1. fluorite-type SnO2: DFT (r2SCAN) relative energy E_rel (reference: Pbcn structure) 260.8 meV atom⁻¹
2. rutile-type ZrO2: MACE-MPA-0 (machine-learned potential) relative energy E_rel (reference: Pbcn structure) 17.79 meV atom⁻¹